Relaxed structures from a DFT study of As on Al's site near the interface of Al2O3 on cation-terminated In0.5Ga0.5As(001)

They can include metastable forms and reference structures, such as a clean host or a free molecule. Learned potentials proposed many of the starting structures, and made any amorphous part.

A periodic cell (Al57As49Ga28H2In28O98, charge -1, net moment 1 μB), relaxed in r2SCAN:
262
Lattice="11.849 0 0 0 11.7451 0 0.4268 0.5867 31.418" pbc="T T T"
In 6.574 5.455 0.006
In 0.442 0.037 0.073
Ga 9.175 3.069 0.1
O 7.897 10.523 0.056
In 11.366 6.612 0.335
In 6.172 0.007 0.402
Ga 2.687 3.285 0.372
Ga 2.951 9.116 0.819
Ga 8.961 9.236 0.884
As 7.63 1.805 1.635
As 4.281 4.836 1.578
As 10.241 4.687 1.704
As 1.523 7.486 1.842
As 7.474 7.49 1.758
As 1.636 1.614 1.871
As 10.52 10.77 1.902
As 4.439 10.614 1.975
In 5.88 3.317 3.016
Ga 8.986 0.374 3.231
In 0.054 3.222 3.154
Ga 8.837 6.102 3.237
Ga 3.013 6.076 3.258
In 6.014 8.99 3.314
In 0.078 9.135 3.334
Ga 3.012 0.33 3.394
As 4.46 1.821 4.702
As 10.286 1.848 4.725
As 1.633 4.645 4.72
As 7.494 4.633 4.686
As 4.31 7.62 4.742
As 10.28 7.59 4.684
As 7.621 10.578 4.675
As 1.691 10.553 4.818
Ga 8.957 9.101 6.142
In 6.025 0.299 6.151
In 11.887 0.335 6.162
Ga 3.042 3.227 6.169
Ga 8.903 3.251 6.183
In 5.962 6.16 6.157
In 11.903 6.161 6.161
Ga 3.032 9.095 6.253
As 1.669 1.776 7.644
As 10.293 4.71 7.644
As 7.575 7.651 7.621
As 10.31 10.575 7.628
As 7.586 1.765 7.671
As 4.383 4.7 7.655
As 1.644 7.625 7.67
As 4.417 10.596 7.655
Ga 3.039 0.314 9.1
Ga 8.968 0.298 9.106
In 5.998 3.256 9.122
In 11.913 3.25 9.103
Ga 3.029 6.169 9.104
Ga 8.952 6.199 9.085
In 6 9.12 9.116
In 11.901 9.121 9.11
As 4.397 1.786 10.581
As 10.336 1.766 10.585
As 1.649 4.743 10.576
As 7.605 4.751 10.577
As 4.407 7.622 10.576
As 10.324 7.633 10.586
As 1.654 10.601 10.563
As 7.607 10.582 10.584
In 6.049 0.359 12.037
Ga 3.028 3.281 12.001
Ga 8.992 3.291 12.011
Ga 3.008 9.099 11.975
Ga 8.959 9.095 12.033
In 11.937 0.315 12.079
In 6.034 6.208 12.086
In 11.934 6.202 12.094
As 4.399 10.563 13.372
As 1.66 1.878 13.493
As 7.634 1.881 13.492
As 4.404 4.716 13.494
As 10.312 10.548 13.499
As 10.363 4.695 13.56
As 1.674 7.705 13.555
As 7.649 7.653 13.584
Ga 3.083 0.339 14.756
Ga 9.011 0.377 14.884
Ga 3.06 6.189 14.946
In 6.003 9.213 14.915
In 5.975 3.268 15.005
In 11.963 3.294 15.119
Ga 9.01 6.128 15.054
In 11.826 9.073 15.055
As 1.624 10.769 16.219
As 4.502 1.559 16.336
As 7.478 10.868 16.299
As 4.527 7.618 16.385
As 10.404 1.65 16.496
As 7.647 4.616 16.53
As 1.774 4.806 16.512
As 10.38 7.518 16.651
Ga 2.92 9.103 17.395
Ga 8.797 9.218 17.461
Ga 3.104 3.023 17.645
In 6.445 6.517 17.835
In 0.47 0.573 18.036
Ga 8.919 2.914 17.98
O 1.554 8.051 18.152
In 6.108 0.509 18.275
In 0.417 6.285 18.297
O 7.378 8.287 18.306
O 1.657 2.22 18.591
O 7.908 1.578 18.899
O 4.405 3.426 18.945
H 9.686 3.805 18.991
O 2.847 10.094 19.067
O 8.816 10.24 19.113
O 3.609 6.153 19.449
O 4.353 0.791 19.576
Al 1.382 9.067 19.565
O 5.768 10.348 19.644
O 0.744 4.728 19.735
Al 7.266 9.402 19.693
Al 4.738 4.914 19.802
O 11.534 9.408 19.806
O 6.273 5.849 19.863
O 11.727 11.847 19.973
Al 1.188 3.07 20.069
Al 10.266 10.722 20.12
Al 4.08 10.869 20.113
O 11.748 7.023 20.426
Al 4.411 2.341 20.565
Al 8.073 1.585 20.713
O 6.324 2.311 20.85
O 11.504 2.618 20.818
Al 3.193 6.908 20.913
O 2.299 8.382 20.916
O 9.654 0.581 21.12
O 2.656 3.051 21.068
O 7.374 8.293 21.072
Al 0.461 5.607 21.243
Al 11.024 8.385 21.332
O 4.822 4.124 21.403
Al 6.416 6.827 21.397
O 9.693 9.658 21.448
O 8.625 3.182 21.483
Al 11.484 0.97 21.645
O 2.167 5.757 21.834
O 3.252 10.67 21.773
O 7.395 12.011 21.839
Al 6.781 3.776 21.915
O 4.718 7.185 21.87
Al 10.343 3.393 22
O 4.361 1.259 22.122
O 1.327 0.976 22.336
O 10.996 5.008 22.269
Al 3.107 4.261 22.397
Al 2.182 9.321 22.435
Al 6.039 1.158 22.549
O 7.004 5.52 22.476
O 9.931 7.449 22.528
Al 8.566 8.667 22.475
O 0.375 9.109 22.469
Al 9.011 11.599 22.75
Al 2.944 12.162 22.771
O 10.887 11.542 23.148
O 11.13 2.329 23.218
O 6.564 2.729 23.302
O 1.754 3.758 23.631
O 4.1 5.16 23.588
Al 4.186 6.942 23.588
O 7.387 8.007 23.63
O 2.946 8.197 23.611
O 8.541 10.142 23.641
Al 10.301 6.087 23.674
Al 1.157 2.067 23.784
Al 11.813 10.219 23.802
O 8.882 1.267 23.891
O 1.782 10.385 24.024
O 9.056 4.753 24.165
O 6.23 0.508 24.316
O 2.871 1.305 24.321
As 7.316 5.932 24.407
O 12.011 6.234 24.409
Al 7.371 1.852 24.551
Al 10.463 1.444 24.771
Al 1.369 4.997 24.875
Al 7.77 9.189 24.905
O 6.384 4.669 25.112
O 5.045 7.043 25.078
Al 2.432 9.096 25.076
O 0.376 1.276 25.168
O 9.786 7.056 25.238
O 11.101 9.38 25.177
Al 4.588 5.001 25.352
O 6.152 9.641 25.476
O 2.825 5.613 25.621
Al 11.585 7.593 25.615
Al 8.946 3.872 25.708
O 10.481 3.079 25.797
Al 6.011 11.346 25.805
Al 3.65 1.572 25.885
O 4.428 3.17 25.998
O 7.907 2.486 26.058
O 1.362 8.177 26.12
O 9.791 12.039 26.151
O 3.609 9.18 26.303
O 1.068 4.196 26.44
Al 5.214 8.34 26.405
O 8.634 9.422 26.476
O 4.591 11.969 26.536
Al 10.325 10.302 26.591
Al 0.79 0.905 26.816
Al 9.528 6.541 26.917
O 6.702 7.361 27.047
O 12.133 11.03 27.027
O 8.946 4.894 27.144
O 11.28 6.58 27.096
O 2.394 1.467 27.151
Al 11.518 3.49 27.193
O 4.605 5.333 27.217
O 6.988 12.003 27.157
Al 8.562 1.113 27.28
Al 2.639 5.026 27.318
Al 2.55 8.13 27.556
Al 4.933 3.618 27.752
O 11.634 1.888 27.9
Al 7.708 8.672 27.905
Al 5.906 6.154 28.108
O 4.261 7.709 28.053
O 1.955 6.464 28.167
O 10.784 9.36 28.177
O 6.087 9.534 28.238
O 8.948 7.333 28.329
Al 5.435 12.105 28.321
O 9.059 2.5 28.422
O 3.155 3.722 28.401
O 6.532 4.44 28.385
O 4.973 2.063 28.511
Al 12.129 6.132 28.541
Al 8.255 4.054 28.635
Al 12.153 10.341 28.629
O 1.892 9.462 28.719
O 9.245 11.892 28.749
Al 3.113 1.888 28.798
O 11.795 4.393 28.755
O 3.745 11.829 29.101
Al 10.536 1.316 29.214
Al 5.208 8.474 29.334
Al 9.981 8.353 29.436
O 8.396 9.344 29.433
O 6.088 6.97 29.712
O 11.371 7.083 29.742
Al 3.019 10.415 29.724
Al 8.083 11.014 29.727
O 11.707 11.662 29.744
O 6.519 11.868 29.775
O 1.75 2.007 29.966
Al 0.685 3.423 30.093
O 8.625 4.599 30.268
O 4.182 9.283 30.494
O 10.943 2.539 30.604
H 4.165 3.161 30.865
O 1.506 4.554 31.129
O 10.415 8.79 31.157
O 2.184 10.748 31.231

A periodic cell (Al57As49Ga28H2In28O98, charge +2), relaxed in r2SCAN:
262
Lattice="11.849 0 0 0 11.7451 0 0.4268 0.5867 31.418" pbc="T T T"
In 0.514 0.097 0.147
Ga 9.102 3.141 0.129
In 6.542 5.668 0.063
O 7.903 10.635 0.175
Ga 2.71 3.298 0.278
In 11.41 6.66 0.333
In 6.131 0.083 0.484
Ga 2.941 9.176 0.892
Ga 8.992 9.312 0.913
As 4.409 4.748 1.519
As 7.664 1.824 1.675
As 10.278 4.716 1.675
As 1.572 7.477 1.844
As 7.562 7.49 1.779
As 1.719 1.683 1.871
As 10.582 10.795 1.932
As 4.446 10.638 2.035
In 0.072 3.233 3.15
In 5.949 3.283 3.099
Ga 3.124 6.083 3.204
Ga 9.044 0.389 3.253
Ga 8.909 6.078 3.27
In 6.025 8.977 3.32
Ga 3.038 0.354 3.434
In 0.119 9.118 3.355
As 1.721 4.64 4.649
As 7.671 10.551 4.64
As 4.498 1.808 4.736
As 10.337 1.853 4.734
As 7.547 4.636 4.709
As 4.358 7.591 4.74
As 10.327 7.573 4.69
As 1.719 10.553 4.82
In 6.069 0.251 6.149
In 0.126 6.129 6.132
Ga 8.989 9.077 6.143
In 11.915 0.318 6.179
Ga 3.071 3.221 6.172
Ga 8.948 3.236 6.201
In 6.002 6.142 6.184
Ga 3.058 9.078 6.244
As 1.702 1.758 7.635
As 4.414 4.675 7.65
As 10.354 4.689 7.625
As 7.614 7.631 7.621
As 10.336 10.547 7.618
As 4.453 10.557 7.643
As 7.623 1.73 7.654
As 1.682 7.597 7.654
Ga 3.064 0.275 9.083
Ga 8.989 0.256 9.098
In 6.019 3.207 9.105
In 11.937 3.208 9.103
Ga 3.054 6.133 9.096
Ga 8.994 6.162 9.069
In 6.02 9.078 9.116
In 11.92 9.077 9.092
As 7.636 4.698 10.545
As 1.675 10.553 10.537
As 4.419 1.737 10.562
As 10.358 1.715 10.57
As 1.677 4.698 10.562
As 4.43 7.572 10.564
As 10.351 7.589 10.573
As 7.63 10.536 10.572
Ga 3.016 9.038 11.947
In 6.061 0.303 12.013
Ga 3.041 3.22 11.98
Ga 9.002 3.226 11.989
Ga 8.972 9.039 12.014
In 11.946 0.25 12.056
In 6.056 6.141 12.055
In 11.951 6.144 12.07
As 4.407 10.5 13.336
As 1.669 1.808 13.47
As 7.647 1.807 13.477
As 4.423 4.65 13.467
As 10.377 4.631 13.528
As 1.683 7.643 13.537
As 10.318 10.486 13.485
As 7.664 7.583 13.563
Ga 3.079 11.998 14.718
Ga 9.002 0.291 14.873
Ga 3.064 6.109 14.902
In 5.996 9.137 14.863
In 5.982 3.19 14.97
Ga 9.023 6.047 15.017
In 11.818 8.994 15.025
In 11.95 3.209 15.077
As 1.621 10.684 16.194
As 4.501 1.473 16.292
As 4.516 7.552 16.348
As 7.467 10.757 16.294
As 10.383 1.581 16.481
As 7.67 4.518 16.498
As 1.78 4.707 16.468
As 10.371 7.441 16.637
Ga 2.91 9.023 17.369
Ga 8.77 9.112 17.474
Ga 3.084 2.908 17.587
In 6.462 6.448 17.71
In 0.445 0.492 17.977
Ga 8.903 2.821 17.981
In 6.084 0.422 18.215
In 0.419 6.186 18.214
O 1.556 7.958 18.16
O 7.405 8.151 18.404
O 1.647 2.121 18.57
O 7.871 1.493 18.909
O 4.379 3.279 18.919
H 9.653 3.694 19.028
O 2.84 10.006 19.062
O 8.783 10.17 19.12
O 3.522 5.997 19.388
Al 1.377 9.01 19.536
O 4.344 0.674 19.578
O 0.726 4.64 19.727
Al 4.695 4.792 19.709
Al 7.252 9.331 19.723
O 5.739 10.218 19.698
O 6.219 5.754 19.762
O 11.537 9.345 19.83
O 11.697 11.774 19.938
Al 1.178 2.976 20.029
Al 10.239 10.654 20.091
Al 4.064 10.765 20.119
Al 4.389 2.212 20.533
O 11.727 6.946 20.467
Al 8.046 1.45 20.714
O 11.512 2.516 20.828
Al 3.099 6.809 20.805
O 6.296 2.135 20.88
O 2.254 8.304 20.912
O 9.624 0.51 21.117
O 2.642 2.959 21.052
Al 0.44 5.513 21.211
Al 6.272 6.766 21.199
O 7.28 8.227 21.19
O 4.857 4.029 21.329
Al 11.053 8.349 21.323
O 9.659 9.571 21.417
O 8.565 3.118 21.493
Al 11.477 0.838 21.602
Al 6.699 3.63 21.849
O 4.618 7.049 21.775
O 3.213 10.599 21.791
Al 10.316 3.27 21.925
O 2.158 5.681 21.86
O 7.398 11.898 21.913
O 4.326 1.193 22.155
O 10.948 4.911 22.257
O 1.284 0.926 22.38
Al 3.063 4.13 22.365
O 6.896 5.521 22.419
Al 8.575 8.585 22.444
Al 2.172 9.234 22.436
O 9.912 7.4 22.514
O 0.363 9.024 22.54
Al 6.014 1.061 22.57
Al 9.028 11.484 22.788
Al 2.907 12.098 22.809
O 10.903 11.437 23.042
O 11.035 2.341 23.264
O 6.542 2.701 23.325
O 4.175 4.939 23.536
Al 10.318 6.039 23.519
Al 4.039 6.721 23.455
O 1.664 3.757 23.601
O 2.918 8.062 23.607
O 8.569 9.912 23.663
Al 1.084 2.055 23.788
O 7.602 7.644 23.847
Al 11.842 10.209 23.828
O 8.873 1.147 23.945
As 7.149 6.018 24.089
O 1.828 10.295 24.065
O 6.207 0.454 24.342
O 8.818 5.23 24.266
O 2.815 1.278 24.354
O 11.795 6.296 24.495
Al 7.36 1.775 24.553
O 5.351 6.938 24.625
Al 1.245 5.031 24.815
Al 10.352 1.657 24.89
Al 2.445 8.953 25.084
O 12.124 1.456 25.239
O 6.592 4.861 25.191
Al 8.25 8.993 25.161
Al 4.568 4.808 25.286
O 11.057 9.539 25.259
O 2.791 5.636 25.424
O 6.425 9.564 25.393
O 9.477 7.556 25.534
Al 11.446 7.757 25.737
O 10.263 3.384 25.787
Al 8.614 4.096 25.804
Al 6.111 11.259 25.843
Al 3.692 1.485 25.893
O 4.5 3.125 25.945
O 7.794 2.564 26.006
Al 5.439 8.23 25.965
O 1.306 8.239 26.188
O 3.761 8.74 26.206
O 9.775 0.515 26.282
O 1.002 4.268 26.397
O 4.602 11.827 26.511
O 8.651 9.725 26.729
Al 10.345 10.527 26.733
Al 0.769 1.053 26.853
O 4.555 5.414 27.02
O 2.415 1.5 27.147
O 11.133 6.588 27.093
Al 9.372 6.7 27.086
O 6.613 7.455 27.059
O 12.132 11.172 27.08
Al 11.398 3.643 27.176
Al 2.573 5.058 27.193
O 8.664 5.111 27.237
O 6.99 12.067 27.189
Al 8.49 1.3 27.393
Al 2.631 8.083 27.636
Al 4.885 3.696 27.756
O 11.55 2.035 27.889
O 1.899 6.464 28.06
Al 7.657 8.879 28.074
Al 5.632 6.358 28.183
O 10.857 9.45 28.225
O 3.139 3.798 28.305
O 4.952 2.093 28.406
O 8.736 2.746 28.434
O 4.197 7.592 28.429
O 6.055 9.707 28.381
Al 5.461 12.115 28.36
O 6.274 4.64 28.53
Al 12.079 6.212 28.518
O 8.867 7.508 28.494
Al 0.415 10.391 28.64
O 11.739 4.492 28.748
O 2.012 9.524 28.686
Al 3.115 1.944 28.796
Al 7.999 4.265 28.767
O 9.279 12.125 28.864
O 3.757 11.91 29.149
Al 10.7 1.325 29.308
Al 10.004 8.51 29.504
Al 5.224 8.598 29.452
O 8.459 9.565 29.526
O 11.403 7.202 29.727
O 6.241 7.166 29.752
Al 3.064 10.487 29.785
Al 8.13 11.219 29.846
O 11.821 11.712 29.763
O 6.551 12.034 29.834
O 1.712 2.098 29.918
Al 0.657 3.521 30.084
O 8.355 4.78 30.455
O 10.907 2.65 30.585
O 4.227 9.411 30.604
H 4.136 3.164 30.72
O 1.542 4.633 31.085
O 10.467 8.869 31.207
O 2.171 10.773 31.261

A periodic cell (Al57As49Ga28H2In28O98, charge +2), relaxed in r2SCAN:
262
Lattice="11.849 0 0 0 11.7451 0 0.4268 0.5867 31.418" pbc="T T T"
In 6.472 5.703 0.148
In 0.529 0.095 0.189
Ga 9.114 3.125 0.205
O 7.849 10.614 0.204
Ga 2.72 3.285 0.301
In 11.391 6.663 0.308
In 6.087 0.087 0.514
Ga 2.932 9.173 0.927
Ga 8.973 9.307 0.913
As 4.387 4.729 1.57
As 7.654 1.8 1.708
As 10.296 4.722 1.695
As 1.552 7.464 1.845
As 7.566 7.492 1.818
As 1.727 1.684 1.902
As 10.567 10.787 1.933
As 4.435 10.629 2.078
In 5.949 3.271 3.132
In 0.077 3.232 3.174
Ga 3.1 6.082 3.228
Ga 9.039 0.373 3.275
Ga 8.914 6.07 3.294
In 6.025 8.976 3.352
In 0.109 9.11 3.357
Ga 3.031 0.347 3.469
As 10.334 1.846 4.742
As 1.714 4.637 4.676
As 7.547 4.632 4.726
As 10.325 7.57 4.705
As 7.671 10.546 4.665
As 4.494 1.801 4.761
As 4.348 7.586 4.752
As 1.703 10.542 4.832
In 6.068 0.246 6.17
In 11.909 0.313 6.192
Ga 3.069 3.218 6.192
Ga 8.948 3.228 6.213
In 0.12 6.128 6.151
In 5.996 6.139 6.195
Ga 8.988 9.071 6.161
Ga 3.05 9.073 6.255
As 1.699 1.751 7.642
As 10.35 4.682 7.633
As 7.609 7.625 7.628
As 4.447 10.549 7.649
As 10.334 10.541 7.628
As 7.625 1.726 7.664
As 4.414 4.671 7.66
As 1.68 7.593 7.665
Ga 3.063 0.271 9.088
Ga 8.989 0.251 9.106
In 6.021 3.204 9.112
In 11.936 3.203 9.109
Ga 3.054 6.13 9.103
Ga 8.991 6.156 9.074
In 6.018 9.073 9.122
In 11.919 9.074 9.1
As 7.637 4.694 10.545
As 1.676 10.55 10.537
As 4.422 1.732 10.56
As 10.358 1.71 10.571
As 1.677 4.694 10.56
As 4.43 7.567 10.566
As 10.349 7.583 10.572
As 7.63 10.531 10.571
Ga 3.017 9.035 11.945
In 6.066 0.3 12.01
Ga 3.045 3.218 11.974
Ga 9.004 3.222 11.987
Ga 8.972 9.034 12.011
In 11.949 0.245 12.056
In 6.059 6.139 12.054
In 11.951 6.139 12.065
As 4.414 10.495 13.325
As 1.676 1.805 13.457
As 7.65 1.805 13.47
As 4.429 4.644 13.456
As 10.379 4.627 13.518
As 1.683 7.638 13.525
As 10.319 10.481 13.475
As 7.665 7.58 13.557
Ga 3.091 11.997 14.701
Ga 9.006 0.288 14.862
Ga 3.07 6.108 14.884
In 6 9.136 14.858
In 5.986 3.187 14.964
Ga 9.023 6.041 15.007
In 11.819 8.988 15.013
In 11.955 3.202 15.059
As 1.633 10.676 16.162
As 4.506 1.468 16.281
As 4.515 7.55 16.33
As 7.468 10.763 16.281
As 1.789 4.699 16.439
As 10.399 1.572 16.46
As 7.675 4.514 16.485
As 10.368 7.438 16.618
Ga 2.915 9.026 17.356
Ga 8.763 9.107 17.45
Ga 3.084 2.903 17.571
In 6.452 6.44 17.693
In 0.471 0.478 17.944
Ga 8.922 2.816 17.956
O 1.557 7.96 18.129
In 6.086 0.425 18.215
In 0.43 6.184 18.166
O 7.384 8.157 18.362
O 1.66 2.103 18.56
O 7.903 1.473 18.87
O 4.374 3.288 18.896
H 9.675 3.689 18.999
O 2.826 10.01 19.043
O 8.779 10.149 19.103
O 3.546 6.026 19.377
Al 1.369 8.993 19.52
O 4.33 0.679 19.553
O 0.743 4.612 19.657
Al 4.695 4.797 19.692
O 6.219 5.753 19.731
Al 7.238 9.321 19.697
O 5.731 10.224 19.684
O 11.518 9.331 19.793
O 11.73 11.742 19.899
Al 1.191 2.959 20.02
Al 10.237 10.643 20.06
Al 4.048 10.773 20.103
O 11.77 6.959 20.415
Al 4.39 2.218 20.513
Al 8.084 1.425 20.675
O 6.314 2.103 20.816
O 11.533 2.485 20.838
Al 3.142 6.836 20.803
O 2.276 8.322 20.897
O 2.653 2.968 21.046
O 9.654 0.478 21.068
Al 0.503 5.514 21.123
O 7.301 8.205 21.144
Al 6.303 6.734 21.195
O 4.879 4.013 21.302
Al 11.057 8.347 21.286
O 8.605 3.073 21.447
O 9.657 9.59 21.423
Al 11.508 0.792 21.546
Al 6.73 3.598 21.775
O 2.179 5.688 21.804
O 4.661 7.082 21.779
O 3.198 10.625 21.778
Al 10.343 3.264 21.928
O 7.427 11.873 21.867
O 4.341 1.19 22.125
O 11.036 4.9 22.155
O 6.994 5.426 22.297
O 1.279 0.942 22.374
Al 3.083 4.157 22.363
Al 8.568 8.545 22.418
Al 2.167 9.256 22.423
Al 6.029 1.029 22.512
O 9.934 7.389 22.457
O 0.362 9.026 22.502
Al 9.05 11.411 22.737
Al 2.91 12.132 22.796
O 10.922 11.429 23.009
O 6.575 2.667 23.249
O 11.035 2.42 23.333
Al 10.432 6.015 23.401
O 4.156 5.011 23.511
Al 4.062 6.799 23.466
O 1.677 3.776 23.585
O 2.891 8.101 23.595
O 8.528 9.849 23.646
Al 1.074 2.08 23.781
O 7.509 7.519 23.767
Al 11.838 10.193 23.804
O 8.925 1.071 23.918
As 7.469 5.816 23.955
O 9.019 5.136 24.052
O 1.799 10.309 24.065
O 2.824 1.326 24.332
O 6.243 12.166 24.285
Al 7.41 1.744 24.442
O 11.825 6.299 24.465
Al 1.289 5.044 24.8
O 5.082 6.96 24.84
Al 10.362 1.626 24.894
O 6.608 4.94 25.07
Al 8.166 8.94 25.142
Al 2.418 8.969 25.095
O 12.13 1.415 25.231
O 11.033 9.494 25.216
Al 4.626 5.03 25.272
O 6.37 9.539 25.395
O 2.779 5.679 25.452
O 9.389 7.522 25.503
Al 11.431 7.716 25.704
Al 6.088 11.259 25.801
Al 3.716 1.58 25.863
O 4.5 3.239 25.932
O 7.745 2.371 25.972
O 10.289 3.292 25.953
Al 5.343 8.239 26.024
O 1.268 8.231 26.185
O 3.688 8.865 26.289
O 9.777 12.202 26.317
O 1.045 4.249 26.369
Al 8.694 3.674 26.529
O 4.611 11.899 26.462
O 8.627 9.701 26.69
Al 10.343 10.455 26.681
Al 0.804 0.988 26.827
O 2.422 1.518 27.12
O 4.545 5.448 27.076
O 11.076 6.573 27.071
Al 9.308 6.721 27.074
O 6.552 7.522 27.146
O 12.155 11.115 27.055
Al 11.542 3.571 27.203
Al 2.594 5.076 27.184
O 6.971 11.945 27.234
Al 8.444 1.161 27.39
O 8.549 5.184 27.354
Al 2.599 8.101 27.648
Al 4.85 3.715 27.747
O 11.608 1.965 27.918
O 1.873 6.469 28.056
Al 7.614 8.923 28.064
O 8.556 2.873 28.186
Al 5.582 6.394 28.242
O 10.836 9.44 28.2
O 3.108 3.8 28.317
O 4.934 2.091 28.378
Al 5.433 12.089 28.356
Al 12.049 6.21 28.487
O 8.829 7.545 28.495
O 4.159 7.622 28.473
O 6.016 9.761 28.454
O 6.184 4.667 28.642
Al 0.405 10.353 28.623
O 11.773 4.471 28.745
O 1.984 9.505 28.736
Al 3.104 1.942 28.778
Al 7.889 4.354 28.898
O 9.227 0.553 28.968
O 3.729 11.899 29.134
Al 10.79 1.269 29.351
Al 9.972 8.524 29.485
Al 5.198 8.621 29.492
O 8.473 9.647 29.475
O 11.367 7.189 29.708
O 6.2 7.186 29.824
Al 3.04 10.489 29.812
O 11.832 11.64 29.787
O 1.707 2.078 29.932
Al 8.096 11.268 29.877
O 6.524 12.094 29.858
Al 0.675 3.519 30.105
O 10.904 2.648 30.576
O 8.325 4.748 30.555
O 4.207 9.428 30.648
H 4.146 3.155 30.744
O 1.547 4.619 31.122
O 10.43 8.862 31.193
O 2.176 10.786 31.303
